Simulation summary

- BaAgSF [P4/nmm, tetragonal]: the Bethe-Salpeter equation for an X-ray absorption spectrum (on r2SCAN's bands) BSE absorption cross-section at the first S K-edge peak 0.17 Mb
- YIn3S6 [P21/m], element: S, site: S6: the Bethe-Salpeter equation for an X-ray absorption spectrum (on r2SCAN's bands) (remark: at one of S's 6 sites) BSE absorption cross-section at the first S K-edge peak 0.17 Mb
- CuPt2S4 [P2/m, monoclinic]: the Bethe-Salpeter equation for an X-ray absorption spectrum (on r2SCAN's bands) (remark: at one of S's 3 sites) BSE absorption cross-section at the first S K-edge peak 0.33 Mb
- Sc2SeS2 [Immm, orthorhombic]: the Bethe-Salpeter equation for an X-ray absorption spectrum (on r2SCAN's bands) BSE absorption cross-section at the first S K-edge peak 0.19 Mb
- Al2GeS [I-42d, tetragonal]: the Bethe-Salpeter equation for an X-ray absorption spectrum (on r2SCAN's bands) BSE absorption cross-section at the first S K-edge peak 0.27 Mb
- Cu2ZnIn2S5 [C222], element: S: the Bethe-Salpeter equation for an X-ray absorption spectrum (on r2SCAN's bands) (remark: at one of S's 3 sites) BSE absorption cross-section at the first S K-edge peak 0.26 Mb
- KH2PO3S [Cm, monoclinic]: the Bethe-Salpeter equation for an X-ray absorption spectrum (on r2SCAN's bands) BSE absorption cross-section at the first S K-edge peak 0.31 Mb
- rock-salt calcium sulfide [Fm-3m, cubic]: the Bethe-Salpeter equation for an X-ray absorption spectrum (on r2SCAN's bands) BSE absorption cross-section at the first S K-edge peak 0.21 Mb
- paraelectric antimony sulfoiodide: the Bethe-Salpeter equation for an X-ray absorption spectrum (on r2SCAN's bands) BSE absorption cross-section at the first S K-edge peak 0.44 Mb
- SrBi4S7 [Cm], element: S, site: S2: the Bethe-Salpeter equation for an X-ray absorption spectrum (on r2SCAN's bands) (remark: at one of S's 7 sites) BSE absorption cross-section at the first S K-edge peak 0.36 Mb
- Rb2Hg3Sn2S8 [P21/c]: the Bethe-Salpeter equation for an X-ray absorption spectrum (on r2SCAN's bands) (remark: at one of S's 4 sites) BSE absorption cross-section at the first S K-edge peak 0.39 Mb
- chalcopyrite copper gallium sulfide: the Bethe-Salpeter equation for an X-ray absorption spectrum (on r2SCAN's bands) BSE absorption cross-section at the first S K-edge peak 0.27 Mb
- AgHg2GaS4 [I-42m, tetragonal]: the Bethe-Salpeter equation for an X-ray absorption spectrum (on r2SCAN's bands) BSE absorption cross-section at the first S K-edge peak 0.25 Mb
- CuInSeS [I2_12_12_1, orthorhombic]: the Bethe-Salpeter equation for an X-ray absorption spectrum (on r2SCAN's bands) BSE absorption cross-section at the first S K-edge peak 0.26 Mb
- CuAlSnS4 [Imma]: the Bethe-Salpeter equation for an X-ray absorption spectrum (on r2SCAN's bands) (remark: at one of S's 2 sites) BSE absorption cross-section at the first S K-edge peak 0.13 Mb
- Sr(SH)I [Pnma, orthorhombic]: the Bethe-Salpeter equation for an X-ray absorption spectrum (on r2SCAN's bands) BSE absorption cross-section at the first S K-edge peak 0.21 Mb
- In5As3S3 [Pmm2, orthorhombic]: the Bethe-Salpeter equation for an X-ray absorption spectrum (on r2SCAN's bands) (remark: at one of S's 2 sites) BSE absorption cross-section at the first S K-edge peak 0.34 Mb
- zinc sulfide [R3m, rhombohedral]: the Bethe-Salpeter equation for an X-ray absorption spectrum (on r2SCAN's bands) BSE absorption cross-section at the first S K-edge peak 0.31 Mb
- KSbS2 [C2/c, monoclinic]: the Bethe-Salpeter equation for an X-ray absorption spectrum (on r2SCAN's bands) BSE absorption cross-section at the first S K-edge peak 0.25 Mb
- Sn4Se3S [Pmn2_1, orthorhombic]: the Bethe-Salpeter equation for an X-ray absorption spectrum (on r2SCAN's bands) BSE absorption cross-section at the first S K-edge peak 0.37 Mb
- HgZn2S3 [Fdd2, orthorhombic]: the Bethe-Salpeter equation for an X-ray absorption spectrum (on r2SCAN's bands) BSE absorption cross-section at the first S K-edge peak 0.25 Mb
- Cu2HgSnSeS3 [Cm], element: S: the Bethe-Salpeter equation for an X-ray absorption spectrum (on r2SCAN's bands) BSE absorption cross-section at the first S K-edge peak 0.25 Mb
- La5O2NS4 [C2/m, monoclinic]: the Bethe-Salpeter equation for an X-ray absorption spectrum (on r2SCAN's bands) (remark: at one of S's 4 sites) BSE absorption cross-section at the first S K-edge peak 0.21 Mb
- Zn5Al2S8 [I-4m2, tetragonal]: the Bethe-Salpeter equation for an X-ray absorption spectrum (on r2SCAN's bands) (remark: at one of S's 2 sites) BSE absorption cross-section at the first S K-edge peak 0.34 Mb
- BiOS [Cmce, orthorhombic]: the Bethe-Salpeter equation for an X-ray absorption spectrum (on r2SCAN's bands) BSE absorption cross-section at the first S K-edge peak 0.35 Mb
- Ho4MgS7 [Cm, monoclinic], element: S, site: S7: the Bethe-Salpeter equation for an X-ray absorption spectrum (on r2SCAN's bands) (remark: at one of S's 7 sites) BSE absorption cross-section at the first S K-edge peak 0.20 Mb
- Na2In2GeS6 [Cc, monoclinic]: the Bethe-Salpeter equation for an X-ray absorption spectrum (on r2SCAN's bands) (remark: at one of S's 6 sites) BSE absorption cross-section at the first S K-edge peak 0.27 Mb
- Y4MgS7 [Cm], element: S, site: S7: the Bethe-Salpeter equation for an X-ray absorption spectrum (on r2SCAN's bands) (remark: at one of S's 7 sites) BSE absorption cross-section at the first S K-edge peak 0.19 Mb
- Rb2AgPS4 [P-1, triclinic]: the Bethe-Salpeter equation for an X-ray absorption spectrum (on r2SCAN's bands) (remark: at one of S's 4 sites) BSE absorption cross-section at the first S K-edge peak 0.24 Mb
- Cd4SeS3 [Pmn2_1, orthorhombic]: the Bethe-Salpeter equation for an X-ray absorption spectrum (on r2SCAN's bands) (remark: at one of S's 2 sites) BSE absorption cross-section at the first S K-edge peak 0.28 Mb
- ScSbS3 [Pnma], element: S: the Bethe-Salpeter equation for an X-ray absorption spectrum (on r2SCAN's bands) (remark: at one of S's 3 sites) BSE absorption cross-section at the first S K-edge peak 0.23 Mb
- NaTlS3 [Cm, monoclinic]: the Bethe-Salpeter equation for an X-ray absorption spectrum (on r2SCAN's bands) (remark: at one of S's 2 sites) BSE absorption cross-section at the first S K-edge peak 0.31 Mb